First-principles data

According to ωB97X-D3(BJ), gaseous MoCl3(PMe3)2 (name: trichlorobis(trimethylphosphine)molybdenum) has a smallest ∠(Cl–Mo–P) of 85 degrees, a largest ∠Cl–Mo–P of 173 degrees and a P–Mo–P angle of 100 degrees.